Q: What does r2SCAN+rVV10 give for CaHPO4·2H2O (Cc)?
A: The bulk modulus K is 56 GPa.
In the lab, CaHPO4·2H2O (Cc) shows a bulk modulus of 55 GPa (powder, isotropic compact, extrapolated from high pressure to full density, ultrasonic wave propagation).

Q: What does HSE06 give for FLuO₃Se (P2₁/c)?
A: The calculated smallest direct gap is 6.05 eV and the calculated band-gap energy (incl. SOC) is 5.82 eV.